Simulation summary

Task: estimate the r²SCAN+rVV10 result for CoWCl7 (P42/mmc).
Answer: heat of formation -1.04 eV per atom

Q: What does r²SCAN+rVV10 give for RbLiBeO$_{2}$ (Pbcm)?
A: The heat of formation is -2.17 eV per atom.

Q: What does GGA-PBEsol give for NaLi$_{3}$BaTe$_{3}$ (Pmm2)?
A: The heat of formation is -1.14 eV per atom.

Task: estimate the GGA-PBE result for CsBaCl$_{3}$ (P2$_{1}$3).
Answer: heat of formation -2.34 eV per atom

Q: What does r²SCAN+rVV10 give for ThMnPO (P4/nmm)?
A: The heat of formation is -2.25 eV per atom.

Task: estimate the GGA-PBE result for HoZrS$_{2}$ (P6$_{3}$/mmc).
Answer: heat of formation -1.72 eV per atom

Task: estimate the r2SCAN meta-GGA result for KAg$_{2}$SiTe$_{4}$ (I$\bar{4}$2m).
Answer: heat of formation -0.34 eV per atom

Task: estimate the HSE06 hybrid DFT result for ordered CsI$_{0.5}$Br$_{0.5}$ (R$\bar{3}$m).
Answer: heat of formation -1.81 eV per atom